crystal, symmetry, system, functional, remark, result
α-quartz silicon(IV) oxide, P3_221, "pair made of a substitutional sulfur impurity at the oxygen site and a substitutional carbon impurity at the oxygen site, lowest-energy configuration for each charge state", DD-r2SCAN, not checked against measurements, "Ω_rel at q = 0 13.4 Å^3; dE_f/dε for biaxial strain in the (001) plane, tension positive, q = 0 -27 meV/%; strain derivative of the defect formation energy for uniaxial stress along [100] (tensile strain positive), charge state 0, minimum over defect orientations -70 meV/%; dE_f/dε for uniaxial stress ∥ [100] (ε > 0 in tension, q = 0, max. over orientations) 21 meV/%"
amorphous indium gallium oxide with an atomic In:Ga ratio of 3:1, -, "In atom (bonded to 5 O; to 6 O without the defect; 2.62 Å from the defect) at interstitial H (charge +1; as a hydroxyl; nearest metals In at 2.6 Å, In at 2.6 Å, In at 2.6 Å, In at 2.8 Å and In at 3.2 Å)", DFT-r2SCAN, "such values missed their lab check, which had only other elements; a learned potential made the glass; includes a lasting rearrangement of the glass", quadrupole coupling constant C_Q of ¹¹⁵In 186 MHz; quadrupole asymmetry parameter η 0.75
polar orthorhombic (Pca21) ZrO2 with Sc on 3.12% of the cation sites and Cl on 1.56% of the anion sites, -, "zero stress, single Zr31ScO63Cl SQS, homogeneous polarization switching via the tetragonal phase", r2SCAN+rVV10, this method missed its lab check; real films switch at far lower fields, "theoretical intrinsic coercivity from the steepest slope of the polarization-reversal path, forward 10.0 MV/cm; intrinsic coercive field from max. dE/dP along the path, backward switching 11.0 MV/cm"
amorphous indium gallium oxide with an atomic In:Ga ratio of 2:1, -, "O atom (bonded to 2 In and 1 Ga; 3.82 Å from the defect) at an O vacancy holding two H (charge +2; as one H on metal and a hydroxyl; the missing O was bonded to 2 In and 2 Ga; nearest metals Ga at 1.8 Å, Ga at 1.9 Å, In at 2.7 Å, In at 3.2 Å and Ga at 3.5 Å)", DFT-r2SCAN, "not checked against measurements; a learned potential made the glass; includes a lasting rearrangement of the glass; without the cell's charged background, about 0.2 eV higher per unit of positive charge; with the core hole its sign may differ", "initial-state O 1s core-level shift (CLS) from the mean O binding energy in the defect-free film -0.48 eV; initial-state contribution to the O 1s binding energy shift, referenced to the same atom with no defect present 0.06 eV"
"single Al atom adsorbed at an A-type, square-microfaceted step of Co(0001)", -, -, transition-state theory on r2SCAN+rVV10 with RPBE's prefactor, this method missed its lab check on barriers, per-path rate constant for interlayer hopping down the step at 25 °C 5.2 s⁻¹; per-path rate constant for interlayer hopping down the step at 100 °C 1100 s⁻¹; per-path rate constant for interlayer hopping down the step at 250 °C 470000 s⁻¹; per-path rate constant for interlayer hopping down the step at 400 °C 1.4e+07 s⁻¹
SiH2I2* → SiH2I* + I* step on NiSi(111) with Ni/Si termination and a dmap precoverage of 1.9 nm⁻², -, "1.54 nm² cell, dmap: 1-dimethylamino-2-propoxide", harmonic transition-state theory on r2SCAN+rVV10//rev-vdW-DF2, the same calculation in rev-vdW-DF2 missed its lab check on clean surfaces' barriers; the layer has a lower arrangement that the search missed, "log10 of the rate constant of the forward reaction in s⁻¹ at 200 °C 9.4; log10 of the rate constant of the forward reaction in s⁻¹ at 300 °C 9.9; log10 of the rate constant of the forward reaction in s⁻¹ at 400 °C 10.3; common logarithm of the rate constant of the back reaction in s⁻¹ per site, at 300 °C and unit coverages -2.5; log10 of the unblocked reaction probability per gas-surface encounter at 300 °C (no blocking by the layer) 0.0"
hexagonal gallium mononitride, -, "pair made of a nitrogen self-interstitial and a substitutional scandium impurity at the gallium site, charge +2, spin 1/2, about Cs symmetry, nucleus: Sc with 6 N at 2.02 to 2.40 Å, part of the defect, 2.36 Å from the atom with the most spin", DFT-HSE06, not checked against measurements, ⁴⁵Sc quadrupolar coupling constant CQ -46.9 MHz; η 0.00
"aqueous oxidation of the Si(OH)2-Si back bond at an edge site of an H-capped Si10 cluster modelling silicon (100), by H2O2 with HF", -, "stepwise oxidation mechanism, with 3 additional explicit waters, etchant as a preformed complex at 1 M", ωB97M-V/SMD//B3LYP-D4, "this method missed its lab check; in ωB97M-V/SMD it lies below a neighboring minimum, so is no barrier from that side", "ΔG_TS1 referenced to the separate reactants (Si–O bond making and H transfer, T = 25 °C) 62.0 kJ mol⁻¹"
Be on Ti's site in amorphous Ti38B25N37, -, mean over sites, DFT-r2SCAN, a learned potential made the glass, "magnetic moment of the beryllium atom, m(Be) 0 μ_B; shortest Be–X distance (X = any atom) 1.65 Å"
gaseous MnOCl, -, name: chlorooxomanganese, G0W0@ωB97X-D3(BJ)//ωB97X-D3(BJ), not checked against measurements; spin-contaminated, "ionization energy of occupied level 1, counted from the highest, degenerate levels grouped 10.7 eV; ionization energy of occupied level 2, counted from the highest, degenerate levels grouped 11.2 eV; ionization energy of occupied level 3, counted from the highest, degenerate levels grouped 11.5 eV; ionization energy of occupied level 4, counted from the highest, degenerate levels grouped 11.8 eV; ionization energy of occupied level 5, counted from the highest, degenerate levels grouped 12.0 eV; ionization energy of occupied level 6, counted from the highest, degenerate levels grouped 12.4 eV"
diffusion of the pair of substitutional Ge and a vacancy on Al sites along the Σ3 (112)[1-10] symmetric tilt grain boundary in L12 Al3Sc, -, -, DFT-PBEsol, not checked against measurements, "ΔE_seg (reference: same defect in bulk Al3Sc, negative = segregation favored) -0.81 eV"
a-InGaZnO (In:Ga:Zn = 2:3:1), -, "In atom (bonded to 5 O at 2.01 to 2.58 Å), defect-free, melt-quenched sample 8", LAK on r2SCAN geometries, "such values missed their lab check, which had only other elements; a learned potential made the glass", quadrupole coupling constant C_Q of ¹¹⁵In -285 MHz
gaseous In(O)Me, -, name: methyloxoindium, G0W0@ωB97X-D3(BJ)//ωB97X-D3(BJ), -, "ionization energy of occupied level 1, counted from the highest, degenerate levels grouped 9.0 eV"
amorphous InGaZnO4 with 6.9 OH per nm², -, "band of the antisymmetric C-H stretch of CH3 bonded to C (mixed with the antisymmetric C-H stretch of CH2 bonded to C and Zn; 3 modes per cell) at the reacting site after the step O-H* + ZnEt2 → O-ZnEt* + C2H6, 1.2 nm² cell", DFT-PBEsol, "not checked against measurements; one small patch, and a learned potential made the glass; the product may have lower forms", IR intensity per cell from the dynamic dipole normal to the surface 20 km/mol
cubic yttrium sesquioxide, Ia-3, "pair made of a substitutional hafnium impurity at the yttrium site and a substitutional fluorine impurity at the oxygen site, charge -1, spin 1/2, on the Y site with 6 O at a mean 2.28 Å, about C1 symmetry, nucleus: F with 3 Y at 2.26 to 2.38 Å, part of the defect, 2.32 Å from the atom with the most spin", DD-PBE0 on HSE06 geometries, -, a_iso(¹⁹F) 9.61 MHz; anisotropic hf coupling A_aniso of ¹⁹F (A∥ = A_iso + 2A_aniso) 1.98 MHz; Voronoi atomic spin population ρ 0.004 electrons
"fluorinated wurtzite ZnO(10-10), with 11.9 F per nm²", -, "C atom (in C2H6Al; bonded to 3 H and Al, and to Zn of the surface) of reacted AlMe2Cl (split into C2H6Al (on F, O and Zn) and Cl (on Zn)), coverage 0.75 per nm²", PBEsol ΔSCF on r2SCAN+rVV10 geometries, "its lab check passed, but had no case like this; the surface is metastable, as it has a lower form; other products may be lower", binding energy Eb of the carbon 1s level with respect to the vacuum level of the surface without adsorbates (calibrated to one measured line) 290.19 eV
monoclinic HfO2, P21/c, "C on O's site next to Si on Hf's site, on the O site with 4 Hf neighbours at a mean 2.20 Å, net spin 0 μB at charge 0 and 1 μB at charge -1", DFT-r2SCAN, it has rearranged away from the named sites; one charge is never the lowest (negative U); a lower electronic state was found; one vibration describes it poorly; such values missed their lab check, "Huang–Rhys factor for lattice relaxation after the charge-state change -1 → 0, evaluated in charge state 0 39; effective phonon energy at charge 0, 0/-1 configuration coordinate 43 meV; effective phonon energy at charge -1, 0/-1 configuration coordinate 35 meV"
Ir atom dissolved interstitially in amorphous ZrO2, -, "q = -1, average of the lowest-energy sites of the cells", DFT-r2SCAN, this method missed its lab check; a learned potential made the glass, shortest Ir–X distance (X = any atom) 2.02 Å
the reaction HI* → H* + I* on Si-terminated TaSi2(10-12) precovered with 6.5 I per nm², -, 1.53 nm² cell, harmonic transition-state theory on RPBE//rev-vdW-DF2, "the barrier may be too high, as the path starts above the reactants' lowest state; the layer rearranges into a higher form than its reference, and a lower one may exist; the search may have missed a lower arrangement of the layer", log10 of the unblocked reaction probability per gas-surface encounter at 300 °C (no blocking by the layer) -16.5
reaction MoH(NH3)Cp2* → Mo(NH3)Cp2* + H* on Mo/N-terminated β-Mo2N(001), -, -, r2SCAN+rVV10//rev-vdW-DF2, "the same calculation in rev-vdW-DF2 missed its lab check; an adsorbate's ring lies on the surface, and has nearly left its metal", Ea from the adsorbed reactant 0.26 eV
dissociation of adsorbed AlI3 into adsorbed AlI2 and I on Al/Ni-terminated NiAl(110) with 7.5 preadsorbed Cl atoms per nm², -, supercell area of 0.94 nm², rev-vdW-DF2, this method missed its lab check on clean surfaces' barriers; it may split as it lands; the saddle has no imaginary mode on a rigid slab, Ea from the adsorbed reactant 0.40 eV
CH3CH2CH2* scission to CH3CH2CH* + H* on Si-terminated ZrSi2 (021) (axis convention c < a < b), -, -, RPBE//rev-vdW-DF2, not checked against measurements, ΔE_rxn (species adsorbed separately) 0.43 eV
amorphous gallium zinc oxide with an atomic Ga:Zn ratio of 2:1, -, "O atom (bonded to 3 Ga; to 2 Ga and 1 Zn without the defect; 2.98 Å from the defect) at an O vacancy holding two H (charge +2; as one H on metal and a hydroxyl; the missing O was bonded to 2 Ga and 1 Zn; nearest metals Ga at 1.7 Å, Zn at 2.0 Å, Ga at 2.5 Å, Zn at 2.9 Å and Ga at 3.1 Å)", HSE06 on r2SCAN geometries, such values missed their lab check; a learned potential made the glass; includes a lasting rearrangement of the glass, oxygen-17 quadrupolar coupling C_Q 5.27 MHz
β-gallium sesquioxide, -, "pair made of hydrogen in an interstitial position and a substitutional beryllium impurity at the gallium site, charge +1, spin 1/2, on the Ga site with 4 O at a mean 1.84 Å, about C1 symmetry, nucleus: O with 3 Ga at 1.87 to 1.99 Å, 2.41 Å from the atom with the most spin", DFT-HSE06, -, l = 1 component of the spin population in the atom's PAW sphere 0.196 electrons